Calculations on an O vacancy near the interface of amorphous ZrO2 on amorphous Al2O3 (0.6 Å into the amorphous ZrO2 from interface 2, at a site bonded to 1 Al + 3 Zr) with HISS (remark: one site in one model; a metastable level in HSE06; a nearby site is lower; a lower state of another sort isn't counted; a lower structure may be missing; the same calculation in HSE06 missed its lab check) yield an ε(+2/+1) − E_VBM, a-ZrO2 of 4.16 eV.